When Ca4 In1 Zn3 (I4/mmm, tetragonal) is calculated with GGA-PBEsol (remark: without LO-TO splitting), the highest zone-center phonon is 194 cm-1.

When a Ni substitutional on Cu in Cu1 Ge1 Zr1 (P4/nmm, tetragonal) (1 in 8) is calculated with MACE-MPA-0 (machine-learned potential), the substitution energy is -0.56 eV.

We ran r2SCAN meta-GGA on Nb1 Sn1 Y1 (P4/nmm, tetragonal) and found that its lattice constant a is 4.220 Å, its lattice constant c is 8.091 Å, its density is 6.926 g/cm³, its mean distance to the nearest neighbour is 2.984 Å and its shortest distance between two atoms is 2.939 Å.

We ran GGA-PBEsol on a film, in (001) orientation, of Hf2 O1 (about 8 Å thick) and found that its work function is 3.37 eV.